Calculated properties

With ωB97M-V//ωB97X-D3(BJ), we obtain for gaseous WOBr (name: bromooxotungsten) (remark: a ground state's spin is unsure) a W 6s AO contribution to the excess-electron MO (optimized anion) of 64 %, a W 5d AO contribution to the excess-electron MO (optimized anion) of 27 % and an RMS orbital radius of the additional electron in the relaxed negative ion of 2.0 Å. Calculations on gaseous WO(OMe) (name: methoxooxotungsten) with ωB97M-V//ωB97X-D3(BJ) (remark: a ground state's spin is unsure) yield a W 6s AO contribution to the excess-electron MO (optimized anion) of 68 %, a W 5d AO contribution to the excess-electron MO (optimized anion) of 24 % and an RMS orbital radius of the additional electron in the relaxed negative ion of 2.0 Å.